Computed values

The (130) facet of orthorhombic strontium calcium hafnium oxide SrCaHf2O6 (Imm2, orthorhombic) was studied in r²SCAN, where its surface formation energy equals 1.50 J/m².